Computed values

Q: What does HSE06 on r2SCAN+rVV10 geometries give for a free-standing slab model of the (010) surface of polar orthorhombic Pmn2_1 HfO<sub>2</sub> containing 6 cation layers (Miller indices referred to a 3.4 × 5.1 × 3.8 Å cell, 1 H<sub>2</sub>O adsorbed per 26 Å² surface cell on each side) (remark: not checked against measurements; sensitive to the arrangement of H; the k-mesh can miss a band edge)?
A: The electron affinity E<sub>vac</sub> − E<sub>C</sub> (bulk E<sub>C</sub>, avg. of both faces) is 1.60 eV.

Q: What does r2SCAN-D4/SMD//B3LYP-D4 give for the aqueous oxidation of the Si-Si bond of SiH2(SiH3)-SiH3 (a cluster model of silicon) by HO2⁻ (no further explicit waters, etchant at 1 mol/L, multistep oxidation) (remark: this method missed its lab check; with so few waters the separated reactants lie too high, so the etchant seems too reactive)?
A: The Gibbs free energy of association of the separated reactants into the reactant complex at 25 °C is 21.4 kJ mol⁻¹, the relative Gibbs free energy of Int1 (bond unbroken, 25 °C, separated reactants = 0) is -19.9 kJ mol⁻¹, the G(TS2) − G(separated reactants), Si–O forming, Si–O breaking, 25 °C is 15.4 kJ mol⁻¹, the relative Gibbs energy of the adduct INT2 (25 °C, separated reactants as zero) is -17.3 kJ mol⁻¹, the Gibbs energy of the third transition state relative to the separated reactants (Si-O forms, Si-Si breaks and O-O breaks, 25 °C) is -18.1 kJ/mol and the ΔG<sub>PC</sub> relative to isolated reactants (T = 25 °C) is -511.4 kJ mol⁻¹.